Simulation summary

## ZrWN2 (Pmm2)
PET-OMat-S (machine-learned potential) results
remark: without LO-TO splitting
highest zone-center phonon frequency: 563 cm-1